crystal, symmetry, case, functional, remark, result
O vacancy near the interface of monoclinic HfO2 with its (001) face on amorphous SiO2, -, d = 1.5 Å from interface 1 into m-HfO2, DFT (r2SCAN), one site in one model; shallow levels aren't counted, stable charge with the Fermi level at the VBM of monoclinic HfO2 2 e; stable charge with the Fermi level at the CBM of monoclinic HfO2 0.00 e
the reaction MoO2(NH)Br* → MoO2(NH)* + Br* on Mo/N-terminated β-Mo2N(001), -, -, rev-vdW-DF2, the program warned about an electronic state, Mo-Br distance in the transition state (breaking bond) 3.32 Å; magnitude of the transition state's imaginary frequency (rigid slab) 47 cm-1; net Bader charge on the adsorbate in the transition state -1.77 e; zero-point correction to the forward barrier -0.01 eV
cubic indium phosphide, F-43m, Er at the In position, r2SCAN+rVV10 with HSE06 band edges, -, only stable charge 0.00 e
gaseous Si(SiH3), -, name: (silyl)silicon, CCSD(T)//ωB97X-D3(BJ), -, adiabatic ionization energy 7.65 eV
silicon (Si), Fd-3m, "periodically ordered alloy containing 1 Zn_Si per 16 Si lattice sites, F-43m Si15Zn cell, zero net charge, [111] tensile loading, transverse and shear stresses relaxed", DFT (r2SCAN), -, "transverse strain (along [1-10], at 1% tensile strain) -0.2 %; transverse strain (along [1-10], at 2.5% tensile strain) -0.7 %; transverse strain (along [1-10], at 5% tensile strain) -1.3 %; transverse strain (along [1-10], at 7.5% tensile strain) -1.8 %; transverse strain (along [1-10], at 10% tensile strain) -2.2 %; transverse strain (along [1-10], at 12.5% tensile strain) -2.4 %"
K_i in amorphous Zr2Al2O7, -, "net charge +1, mean of the cells", DFT (r2SCAN), a learned potential made the glass, Bader charge of K (at the transition state of migration) 0.74 e; net spin moment (at the transition state of migration) 0 μB; distance from K to its nearest atom (at the transition state of migration) 2.24 Å; strain energy of the glass (at the transition state of migration) 2.52 eV
NH2/NH-terminated β-Si3N4(0001) with 6.0 NH2 nm⁻² and 6.0 NH nm⁻², -, "C atom (in C4H12NSi; bonded to 3 H and C; one of 2 alike) of the adsorbed product of the step N-H* + SiH2(NEt2)2 → N-SiH2(NEt2)* + HNEt2, coverage = 0.67/nm2", r2SCAN+rVV10, the product may have lower forms, bond length C-H 1.09 Å; bond length C-C 1.53 Å; height above the adsorbate-free surface's top heavy atom 3.3 Å
gaseous Re2(CO)10 in the saturated vapor over solid Re2(CO)10, -, "molecular crystal, space group C2/c, 2 formula units per primitive cell", r2SCAN+rVV10//rev-vdW-DF2, the same calculation in rev-vdW-DF2 missed its lab check on differences between like compounds; melting and decomposition are ignored, mole fraction (at the temperature where the vapor pressure is 1 Torr) 1
delta′-niobium nitride, P6_3/mmc, -, PBEsol + Boltzmann transport with electron-phonon scattering, the same calculation in r2SCAN missed its lab check on Hall coefficients for a constant mean free path, ordinary weak-field Hall coefficient at 295 K (negative if electron-like) (field along a) 1.52 ×10⁻¹⁰ m³/C; ordinary weak-field Hall coefficient at 295 K (negative if electron-like) (field along c) -1.43 ×10⁻¹⁰ m³/C; ordinary weak-field Hall coefficient at 295 K (negative if electron-like) (averaged over directions) 0.533 ×10⁻¹⁰ m³/C; phonon-limited Hall mobility at 295 K (from the means over directions) 3.7 cm²/(V s)
In2O3 (space group Ia-3) with 6.25% of the In atoms replaced by Sc (1.9×10²¹ cm⁻³), -, "neutral dopant in a periodic supercell, site coordinated by 6 O, undoped r2SCAN lattice parameters, site symmetry 2, without SOC", DFT (r2SCAN), "not checked against measurements; another form is close in energy, and other methods may prefer it", shift of the valence band edge on doping (aligned at the host's cores) -0.001 eV; spectral weight kept by the valence band edge 92 %; share of the valence band edge on Sc 0.2 %; shift of the conduction band edge on doping (aligned at the host's cores) 0.195 eV; spectral weight kept by the conduction band edge 96 %; share of the conduction band edge on Sc 1.2 %
Tc + Os system (two neutral atoms in free space), -, "pair potential normalized to the Coulomb repulsion of the bare nuclei, lowest electronic state obtained", scalar-relativistic r2SCAN, not checked against measurements, screening function (0.35 Å apart) 0.0808; screening function (0.4 Å apart) 0.0633; screening function (0.45 Å apart) 0.0495; screening function (0.5 Å apart) 0.0388; screening function (0.6 Å apart) 0.0250; screening function (0.7 Å apart) 0.0167
MoF6/Mo(110) adsorption system, -, -, detailed balance with unit sticking on r2SCAN+rVV10//rev-vdW-DF2, "the same calculation in rev-vdW-DF2 missed its lab check on binding energies; an adsorbed state has a lower form, perhaps behind a barrier", log10 of the desorption rate constant in s⁻¹ (200 °C) -20.0; log10 of the desorption rate constant in s⁻¹ (300 °C) -13.9; log10 of the desorption rate constant in s⁻¹ (400 °C) -9.7
amorphous In-Ga-Zn oxide (In:Ga:Zn = 1:2:1), -, "O atom (neighbours Ga at 1.88 Å (which has 4 O), Ga at 1.94 Å (4 O), In at 2.19 Å (5 O), In at 2.43 Å (5 O); 2.96 Å from the defect) at an O vacancy holding one H (charge 0; as H on metal; the missing O was bonded to 3 In and 1 Ga; nearest metals Ga at 2.2 Å, In at 2.4 Å, In at 2.5 Å, In at 2.6 Å and Zn at 3.1 Å)", LAK on r2SCAN geometries, a learned potential made the glass; it may ionize in a larger cell; this form is never the stable one in HSE06, net s spin on the atom (in its PAW sphere) 0.012 electrons; net p spin on the atom (in its PAW sphere) 0.060 electrons
"amorphous Si2N2O functionalized with NH2 at 1.7/nm², OH at 3.4/nm² and NH at 3.4/nm²", -, "reaction SiCl4 → SiCl3* + Cl*, simulation cell cross-section 1.18 nm²", r2SCAN+rVV10, this method missed its lab check on barriers; its edge-sharing tetrahedra may be unusually reactive; one patch of a glass that a learned potential made; the slab has a lower form, activation barrier (from the adsorbed state) 0.63 eV; transition-state energy (relative to the separated reactants) 0.18 eV
NH2 adlayer on the Si-terminated MoSi2(112) surface (tetragonal phase), -, cell cross-section 1.24 nm^2, RPBE//rev-vdW-DF2, not checked against measurements, "mean formation energy per adsorbate (0.8 per nm², against NH3(g) and H2(g)) -0.70 eV"
amorphous SiO2 surface with an OH density of 4.1 nm⁻², -, "reaction O-H* + HfI4 → O-HfI3* + HI at a full inhibitor layer of acetic acid (bound by AcOH + OH* → C2H3O2* + H2O; 3.4 per nm²), less one molecule per cell,, simulation cell cross-section 1.45 nm²", ωB97M-V//r2SCAN+rVV10, not checked against measurements; one patch of a glass that a learned potential made; the separated products may be too high; the slab has a lower form, reaction energy (from the separated reactants to the separated products) -1.04 eV